Simulation summary

Ca1 Ga1 Sb1 (Pnma) by r2SCAN+rVV10 => hydrostatic pressure coefficient of the energy gap 0.9 meV/GPa, theoretical volumetric deformation potential of the energy gap -0.04 eV, theoretical change in the smallest direct energy gap per unit volumetric strain 0.08 eV, hydrostatic bulk modulus 44.3 GPa
As2 Co1 O7 Sr1 (P21/c) by r2SCAN+U => hydrostatic pressure coefficient of the energy gap 8.4 meV/GPa, theoretical volumetric deformation potential of the energy gap -0.50 eV, theoretical change in the smallest direct energy gap per unit volumetric strain -0.50 eV, normalized volume derivative of the magnetic moment, (V/M)(dM/dV) -0.01, hydrostatic bulk modulus 60.1 GPa
Cu3ZnF8 (P1) by r2SCAN => hydrostatic pressure coefficient of the energy gap -22.7 meV/GPa, theoretical volumetric deformation potential of the energy gap 0.76 eV, theoretical change in the smallest direct energy gap per unit volumetric strain 0.83 eV, normalized volume derivative of the magnetic moment, (V/M)(dM/dV) 0.06, hydrostatic bulk modulus 33.4 GPa
Al1 Cu1 S4 Zr1 (Imma) by r2SCAN => hydrostatic pressure coefficient of the energy gap -26.2 meV/GPa, theoretical volumetric deformation potential of the energy gap 2.35 eV, theoretical change in the smallest direct energy gap per unit volumetric strain 2.35 eV, hydrostatic bulk modulus 89.7 GPa
Ba3 Sb3 Sc1 (P21/c) by r2SCAN+rVV10 => hydrostatic pressure coefficient of the energy gap -36.6 meV/GPa, theoretical volumetric deformation potential of the energy gap 1.12 eV, theoretical change in the smallest direct energy gap per unit volumetric strain 1.03 eV, hydrostatic bulk modulus 30.6 GPa
CuB2O4 (copper metaborate) (I-42d) by r2SCAN => hydrostatic pressure coefficient of the energy gap 0.2 meV/GPa, theoretical volumetric deformation potential of the energy gap -0.04 eV, theoretical change in the smallest direct energy gap per unit volumetric strain -0.11 eV, normalized volume derivative of the magnetic moment, (V/M)(dM/dV) 0.01, hydrostatic bulk modulus 189 GPa
AgAlP2S6 (Fdd2) by r2SCAN => hydrostatic pressure coefficient of the energy gap -13.3 meV/GPa, theoretical volumetric deformation potential of the energy gap 0.32 eV, theoretical change in the smallest direct energy gap per unit volumetric strain 0.17 eV, hydrostatic bulk modulus 23.8 GPa
Ca2 Mg1 N4 W1 (Pmn21) by r2SCAN => hydrostatic pressure coefficient of the energy gap 26.5 meV/GPa, theoretical volumetric deformation potential of the energy gap -2.57 eV, hydrostatic bulk modulus 96.7 GPa
tetragonal La2CoO4 (I4/mmm) by r2SCAN+U => hydrostatic pressure coefficient of the energy gap -39.4 meV/GPa, theoretical volumetric deformation potential of the energy gap 6.08 eV, theoretical change in the smallest direct energy gap per unit volumetric strain 4.30 eV, normalized volume derivative of the magnetic moment, (V/M)(dM/dV) 0.12, hydrostatic bulk modulus 154 GPa
DySBr (Pmmn) by r2SCAN+rVV10 (remark: 4f levels left out) => hydrostatic pressure coefficient of the energy gap -67.0 meV/GPa, theoretical volumetric deformation potential of the energy gap 1.21 eV, theoretical change in the smallest direct energy gap per unit volumetric strain 1.21 eV, hydrostatic bulk modulus 18.1 GPa
TlTa3O6(SeO3)2 (P-3m1) by r2SCAN => hydrostatic pressure coefficient of the energy gap 18.2 meV/GPa, theoretical volumetric deformation potential of the energy gap -0.83 eV, theoretical change in the smallest direct energy gap per unit volumetric strain -0.73 eV, hydrostatic bulk modulus 45.8 GPa
BiNiB3O7 (Aem2) by r2SCAN+U => hydrostatic pressure coefficient of the energy gap -40.3 meV/GPa, theoretical volumetric deformation potential of the energy gap 6.46 eV, theoretical change in the smallest direct energy gap per unit volumetric strain 6.55 eV, normalized volume derivative of the magnetic moment, (V/M)(dM/dV) 0.01, hydrostatic bulk modulus 160 GPa
O6 Pd1 Sc3 (R-3) by r2SCAN => hydrostatic pressure coefficient of the energy gap -9.4 meV/GPa, theoretical volumetric deformation potential of the energy gap 1.66 eV, theoretical change in the smallest direct energy gap per unit volumetric strain 1.98 eV, normalized volume derivative of the magnetic moment, (V/M)(dM/dV) 0.11, hydrostatic bulk modulus 176 GPa
PdO2 (P-3m1) by r2SCAN+rVV10 => hydrostatic pressure coefficient of the energy gap -23.2 meV/GPa, theoretical volumetric deformation potential of the energy gap 1.16 eV, theoretical change in the smallest direct energy gap per unit volumetric strain 1.18 eV, hydrostatic bulk modulus 50.1 GPa
Cu1 Mg1 O12 P3 Ti1 (R3c) by r2SCAN => hydrostatic pressure coefficient of the energy gap 28.2 meV/GPa, theoretical volumetric deformation potential of the energy gap -3.83 eV, theoretical change in the smallest direct energy gap per unit volumetric strain -3.94 eV, normalized volume derivative of the magnetic moment, (V/M)(dM/dV) -0.14, hydrostatic bulk modulus 136 GPa
Ni3 Sb4 Zr3 (I-43d) by r2SCAN => hydrostatic pressure coefficient of the energy gap 1.1 meV/GPa, theoretical volumetric deformation potential of the energy gap -0.14 eV, theoretical change in the smallest direct energy gap per unit volumetric strain -1.27 eV, hydrostatic bulk modulus 128 GPa
Br4 Cs1 Re1 (Pbca) by r2SCAN+rVV10 => hydrostatic pressure coefficient of the energy gap -71.2 meV/GPa, theoretical volumetric deformation potential of the energy gap 0.82 eV, theoretical change in the smallest direct energy gap per unit volumetric strain 0.71 eV, normalized volume derivative of the magnetic moment, (V/M)(dM/dV) 0.17, hydrostatic bulk modulus 11.5 GPa
HP-potassium triborate (C2/c) by r2SCAN => hydrostatic pressure coefficient of the energy gap 191 meV/GPa, theoretical volumetric deformation potential of the energy gap -9.19 eV, theoretical change in the smallest direct energy gap per unit volumetric strain -9.19 eV, hydrostatic bulk modulus 48.1 GPa
C8H8Cl2CoN4 (I4122) by r2SCAN+rVV10 => hydrostatic pressure coefficient of the energy gap -24.5 meV/GPa, theoretical volumetric deformation potential of the energy gap 0.45 eV, theoretical change in the smallest direct energy gap per unit volumetric strain 0.44 eV, normalized volume derivative of the magnetic moment, (V/M)(dM/dV) 0.00, hydrostatic bulk modulus 18.4 GPa
Eu2TiO5 (Pnma) by r2SCAN => hydrostatic pressure coefficient of the energy gap 12.3 meV/GPa, theoretical volumetric deformation potential of the energy gap -1.67 eV, theoretical change in the smallest direct energy gap per unit volumetric strain -1.67 eV, normalized volume derivative of the magnetic moment, (V/M)(dM/dV) 0.13, hydrostatic bulk modulus 135 GPa
Cu2 Na2 O6 Te1 (C2/m) by r2SCAN => hydrostatic pressure coefficient of the energy gap 2.6 meV/GPa, theoretical volumetric deformation potential of the energy gap -0.18 eV, theoretical change in the smallest direct energy gap per unit volumetric strain 0.56 eV, normalized volume derivative of the magnetic moment, (V/M)(dM/dV) -0.02, hydrostatic bulk modulus 68.9 GPa
O8 Ti1 V3 (P1) by r2SCAN+U => hydrostatic pressure coefficient of the energy gap -30.1 meV/GPa, theoretical volumetric deformation potential of the energy gap 5.02 eV, theoretical change in the smallest direct energy gap per unit volumetric strain 3.45 eV, normalized volume derivative of the magnetic moment, (V/M)(dM/dV) 0.35, hydrostatic bulk modulus 167 GPa
Mg7(PO4)2(OH)8 (P21/c) by r2SCAN => hydrostatic pressure coefficient of the energy gap 79.4 meV/GPa, theoretical volumetric deformation potential of the energy gap -6.92 eV, theoretical change in the smallest direct energy gap per unit volumetric strain -6.93 eV, hydrostatic bulk modulus 87.2 GPa
F11 In1 Nb2 (Ibam) by r2SCAN => hydrostatic pressure coefficient of the energy gap -604 meV/GPa, theoretical volumetric deformation potential of the energy gap 9.76 eV, theoretical change in the smallest direct energy gap per unit volumetric strain 9.58 eV, hydrostatic bulk modulus 16.1 GPa